At the an optimally tuned hybrid (PBE-based) level, Rb2AlH2F3 (Cmmm) shows a tuned share of exact exchange at short range of 54.4 % and a spread of the Wannier function that it's tuned on of 2.18 Å². At the an optimally tuned hybrid (PBE-based) level, alpha-tin monoselenide (Pnma) shows a tuned share of exact exchange at short range of 24.2 % and a spread of the Wannier function that it's tuned on of 5.45 Å². At the an optimally tuned hybrid (PBE-based) level, tetragonal ZrSiO4 (zirconium silicate) (I41/amd) shows a tuned share of exact exchange at short range of 30.7 % and a spread of the Wannier function that it's tuned on of 1.00 Å². At the an optimally tuned hybrid (PBE-based) level, Zn2GaO2N (Cmc21) shows a tuned share of exact exchange at short range of 23.8 % and a spread of the Wannier function that it's tuned on of 1.54 Å². According to an optimally tuned hybrid (PBE-based), tetragonal HfBa2O4 (I4/mmm) has a tuned share of exact exchange at short range of 24.1 % and a spread of the Wannier function that it's tuned on of 1.62 Å². According to an optimally tuned hybrid (PBE-based), trigonal PbSb2O6 (lead metaantimonate) (P-31m) has a tuned share of exact exchange at short range of 24.6 % and a spread of the Wannier function that it's tuned on of 0.93 Å². At the an optimally tuned hybrid (PBE-based) level, Ge4TeS3 (P-1) shows a tuned share of exact exchange at short range of 24.9 % and a spread of the Wannier function that it's tuned on of 3.73 Å². At the an optimally tuned hybrid (PBE-based) level, Lu2O3 (Ia-3) shows a tuned share of exact exchange at short range of 28.6 % and a spread of the Wannier function that it's tuned on of 1.14 Å².